Calculated properties

| compound | space group | theory | average distance from Mn to its 6 nearest neighbors [angstrom] | average distance from Co to its 6 nearest neighbors [angstrom] |
|---|---|---|---|---|
| Ta2CrMn2Co | C2/m | GGA-PBEsol | 2.375 | 2.425 |